In-Ga-Zn oxide (amorphous, 3:2:1 metal atomic ratio), O atom (bonded to 3 In; 2.92 Å from the defect) at an O vacancy (charge +2; the missing O was bonded to 2 In, 1 Ga and 1 Zn; nearest metals Zn at 2.5 Å, In at 2.8 Å, Ga at 2.8 Å, In at 3.3 Å and In at 3.5 Å)
functional: HSE06 on r2SCAN geometries
remark: such values missed their lab check; a learned potential made the glass; includes a lasting rearrangement of the glass
quadrupole coupling C_Q of ¹⁷O: 5.37 MHz

regular Si-O bond near the interface of nitrided SiO2 on 4H-SiC(11-20), 0.7 Å into the amorphous SiO2 from interface 1, total charge 0, reaction: Si-O + HF → Si-F + H-O
functional: r2SCAN + harmonic transition-state theory
remark: one path at one site in one model; an end point may not be fully relaxed; only H's modes are counted, with one too many at the saddle; no tunnelling; not checked against measurements
kinetic isotope effect on the forward rate, hydrogen over deuterium (at 125 °C): 1.8
kinetic isotope effect on the forward rate, hydrogen over deuterium (at 400 °C): 1.4

monoclinic P21/c HfO₂ with 3.12% cation-site Ba doping and 1.56% of O sites vacant for charge compensation, +1% biaxial strain relative to the polar phase's (001) plane, lowest-energy orientation for this phase, one Hf₃₁BaO₆₃ SQS cell
functional: r2SCAN+rVV10
remark: not checked against measurements
shortest edge of the pseudocubic cell: 5.069 Å
middle edge of the pseudocubic cell: 5.218 Å
longest edge of the pseudocubic cell: 5.305 Å

NiSi in Pnma, randomly placed interstitial C atoms, 3.1 per 100 lattice sites, begun on the site that a DFT search chose
functional: LDA on PBEsol geometries
remark: the interstitials may not be on their most stable site
density of states at the Fermi level: 0.29 states/(eV atom)

amorphous InGaZnO₄ quenched at 270 K/ps, O atom (bonded to 3 In and 1 Ga; 2.78 Å from the defect) at an O vacancy holding two H (charge 0; as two H on metals; the missing O was bonded to 2 In and 1 Ga; nearest metals Ga at 1.8 Å, In at 2.3 Å, Zn at 2.8 Å, In at 2.9 Å and Zn at 3.5 Å)
functional: r2SCAN meta-GGA
remark: not checked against measurements; a learned potential made the glass; includes a lasting rearrangement of the glass; with the core hole its sign may differ
initial-state O 1s binding-energy shift (relative to its element's mean in the defect-free film): 0.40 eV
initial-state O 1s binding-energy shift (relative to the same atom without the defect): -0.23 eV

a 4-layer stack of H-MoTe2 in AbA BcB AbA BaB stacking, sites lettered from the bottom, anions in capitals
functional: r2SCAN+rVV10
remark: not checked against measurements
calculated band gap: 1.01 eV

gaseous BCl2(OSiMe3)⁺, doublet, cation of: dichloro(trimethylsiloxy)borane
functional: ωB97X-D3(BJ)
Hirshfeld spin population on the trimethylsiloxo ligand: 0.99

aqueous-phase Si–O bond rupture by OH⁻ in a strained SiO₂ model (Si(OH)₂-O unit of the Si(OH)₂O(SiH₂O)₂ ring), plus 3 explicit H2O, etchant conc. 1 M, proceeding associatively
functional: LC-ωPBE-D3(BJ)/SMD//B3LYP-D4
remark: this method missed its lab check
Gibbs energy barrier at 25 °C (largest rise from the reactants or any minimum reached first): 56.3 kJ/mol
log10 of the Eyring rate per bond in s⁻¹ (25 °C, 1 mol/L of etchant): 2.9

α-cristobalite SiO2(101) with 4.9 single silanols per nm², band of the antisymmetric Mo-Cl stretch of Cl bonded to Mo (one mode per cell) at the reacting site after the step O-MoCl4* + H2O + H2O → O-MoCl3(OH)* + HCl + H2O (earlier: MoCl5 binds at O-H and loses Cl as HCl), 1.6 nm² cell
functional: r2SCAN+rVV10
remark: the product may have lower forms
mean length of the stretching bonds: 2.312 Å
Cartesian force constant between the bond's two atoms (along the bond): 9.9 eV/Å²

distorted, bare (100) slab of cubic TaN, surface Ta atom (bonded to 5 N, and to S of the adsorbate; 0.6 Å below the adsorbate-free surface's top heavy atom; one of 2 alike) beside reacted H2S (split into SH (on Ta) and H (on Ta)), surface concentration Γ = 0.65 nm⁻²
functional: r2SCAN+rVV10
remark: the thin slab distorts; the surface is metastable, as it has a lower form; other products may be lower
shortest bond length Ta-N: 2.20 Å
longest bond length Ta-N: 2.40 Å
bond length Ta-S (to the adsorbate): 2.62 Å

gas-phase ion-pair formation e⁻ + GaHMeCl → GaHMe⁺ + Cl⁻ + e⁻
functional: PBE0-D3(BJ)//ωB97X-D3(BJ)
remark: not checked against measurements
thermochemical threshold energy at 0 K: 7.51 eV

the reaction SiIN(CH3)2* → SiN(CH3)2* + I* on Si-terminated TiSi(210) (axes b < c < a)
functional: rev-vdW-DF2
remark: not checked against measurements
reaction energy (each species adsorbed separately): 0.02 eV

cubic rocksalt (B1) AlN with zinc and zirconium substituting 8.33% and 8.33% of the cations, respectively, σ = 0, single SQS configuration, Al₄₀Zn₄Zr₄N₄₈
functional: r2SCAN+rVV10
remark: this method missed its lab check
energy relative to the wurtzite phase: 295.9 meV per formula unit

the gas-phase dissociation SnH3(OMe) → SnH3 + OCH3
functional: PBE0-D3(BJ)//ωB97X-D3(BJ)
remark: not checked against measurements
bond dissociation energy at 0 K: 3.06 eV

mixed SH- and H-terminated Ge(100)-(2×1), one of each on every dimer, SH all on one side of the dimer row, reaction S-H* + Hf(NMe2)4 → S-Hf(NMe2)3* + HNMe2 (first ligand exchange), surface supercell of 1.28 nm²
functional: r2SCAN+rVV10
remark: the reference surface relaxed to a lower form
zero-point correction to the activation barrier (from the adsorbed state): -0.03 eV
zero-point correction to the transition-state energy (relative to the separated reactants): -0.01 eV
zero-point correction to the adsorption energy before reaction: 0.02 eV
zero-point correction to the reaction energy (from the separated reactants to the separated products): 0.11 eV

ZrN in Fm-3m, dissolved Si, rich limits set by the pure elements or spontaneous vacancies, ignoring other compounds
functional: RPBE on r2SCAN geometries
remark: not checked against measurements; this route is in doubt
equilibrium activation energy of diffusion as an interstitial, from its most stable site (Zr-rich): 7.20 eV
equilibrium activation energy of diffusion as an interstitial, from its most stable site (N-rich): 7.27 eV

reaction Ru(C6H6)(chd)* + O* → Ru(cyclo[CCHCHCHCHCH])(chd)* + OH* on Ru(0001), chd: 1,3-cyclohexadiene
functional: harmonic transition-state theory on r2SCAN+rVV10//rev-vdW-DF2
remark: the same calculation in rev-vdW-DF2 missed its lab check on barriers
log10 of the forward rate constant in s⁻¹ (200 °C, per site at unit coverages): -2.6
log10 of the forward rate constant in s⁻¹ (300 °C, per site at unit coverages): 0.1
log10 of the forward rate constant in s⁻¹ (400 °C, per site at unit coverages): 2.0
log10 of the backward rate constant in s⁻¹ (300 °C, per site at unit coverages): -15.7

rutile TiO2 with 1 Zr for Ti in 8 formula units, (101) film clamped to the lattice of MoO2, space group P1
functional: r2SCAN+rVV10
remark: not checked against measurements; for one orientation of the dopants
strain energy relative to the stress-free cell: 61.9 meV per formula unit
mean in-plane stress (positive if tensile): 8.4 GPa
strain imposed on the film's plane through the basal lattice constant (positive if tensile): 4.81 %
strain imposed on the film's plane through lattice constant c (positive if tensile): -7.07 %

the reaction Ir(MeCp)(cod)* + O* → Ir(MeCp)* + cyclo[CH(O)CH2CH2CHCHCH2CH2CH]* on Ir(111), cod: 1,5-cyclooctadiene
functional: harmonic transition-state theory on r2SCAN+rVV10//rev-vdW-DF2
remark: the same calculation in rev-vdW-DF2 missed its lab check on barriers; the path may rise further; only an estimate, as no saddle converged
log10 of the forward rate constant in s⁻¹ (200 °C, per site at unit coverages): -6.5
log10 of the forward rate constant in s⁻¹ (300 °C, per site at unit coverages): -3.0
log10 of the forward rate constant in s⁻¹ (400 °C, per site at unit coverages): -0.5
log10 of the backward rate constant in s⁻¹ (300 °C, per site at unit coverages): -22.3

O at the Σ27 (115)[1-10] symmetric tilt grain boundary in fcc Cu, one solute atom per 1.00 nm²
functional: RPBE
remark: only its sign in r2SCAN was checked against measurements
Rice-Wang change in the work of separation per solute atom (negative if embrittling) (solute at its most stable site on either fracture surface): -1.41 eV

elementary step SiH₂OH* + * → SiHOH* + H* on tetragonal MoSi₂(112) with Si termination
functional: RPBE//rev-vdW-DF2
remark: not checked against measurements
reaction energy (each species adsorbed separately): -0.37 eV

(112̄0) slab in vacuum with 10 cation layers cleaved from bulk wurtzite AlN (space group P6_3mc), +2% in-plane biaxial strain, unpassivated
functional: LDA on r2SCAN+rVV10 geometries
remark: not checked against measurements
surface energy (mean of both faces, relative to the equally strained crystal): 2.43 J/m²
energy relative to the bulk wurtzite (P63mc) phase without strain: 448.6 meV per cation
energy of the equally strained crystal that it was cut from relative to the bulk wurtzite (P63mc) phase without strain: 27.2 meV per cation
magnitude of the difference between its faces' vacuum levels: 0.00 eV

an O vacancy near the interface of amorphous HfO2 on amorphous In3GaZn2O8, 2.0 Å into the amorphous In3GaZn2O8 from interface 2, total charge +1, reaction: H in the O vacancy → the vacancy + H on a nearby anion
functional: HISS
remark: one path at one site in one model; may include a change elsewhere in the stack; not checked against measurements
forward barrier: 1.62 eV
reverse barrier: 1.11 eV
reaction energy (final less initial state): 0.51 eV

elementary step MoO₂F₂* + B* ⟶ MoO₂F* + BF* on B-precovered Mo(110) at 23.2 B per nm², A = 1.12 nm²
functional: RPBE//rev-vdW-DF2
remark: it binds differently on the clean surface
energy of the transition state less that on the clean surface, both relative to the gas: 2.07 eV